Simulation summary

Calculations on Li2GeSSe2 (Imm2) with HSE06 hybrid DFT yield a ΔEf of -0.88 eV per atom.
With PET-OMAD-S (machine-learned potential), we obtain for Hf4PtZn (Cmmm) a ΔEf of -0.47 eV per atom.
Calculations on NaBeAs (P4/nmm) with DFT (PBEsol) yield a ΔEf of -0.38 eV per atom.
Calculations on CuInAl3GaO8 (R3m) with BEEF-vdW (remark: doubtful: it includes the strain energy of another functional's geometry) yield a ΔEf of -2.24 eV per atom.
With PET-OMat-S (machine-learned potential), we obtain for MgY2Li (P4mm) a ΔEf of 0.01 eV per atom.
Calculations on SrPb2SnTe4 (P4/mmm) with optB88-vdW yield a ΔEf of -0.74 eV per atom.
With AM05, we obtain for MnRhPtZn (F-43m) (remark: doubtful: it includes the strain energy of another functional's geometry) a ΔEf of -0.34 eV per atom.
Calculations on CdZn2SeTe2 (P3m1) with PBEsol+D3 yield a ΔEf of -0.38 eV per atom.
With PET-MAD-S 1.6 (machine-learned potential), we obtain for Cs4Au2PSb (Amm2) a ΔEf of -0.61 eV per atom.
Calculations on SrMo2Si2C (P4/mmm) with MACE-MPA-0 (machine-learned potential) yield a ΔEf of -0.29 eV per atom.
Calculations on manganese germanium nitride (P63/mmc) with DFT (PBEsol) yield a ΔEf of -0.02 eV per atom.
With HSE06 hybrid DFT, we obtain for CaCuP (P63/mmc) (remark: doubtful: it includes the strain energy of another functional's geometry) a ΔEf of -0.95 eV per atom.
Calculations on TiWGe4 (F222) with r2SCAN+SOC yield a ΔEf of -0.08 eV per atom.
With r2SCAN+rVV10, we obtain for ZnGeTe2 (R3m) a ΔEf of -0.22 eV per atom.
With DFT (PBEsol), we obtain for CdZn3Se3Te (Cm) a ΔEf of -0.53 eV per atom.
Calculations on Zn4SSe2Te (Cmmm) with r2SCAN meta-GGA yield a ΔEf of -0.45 eV per atom.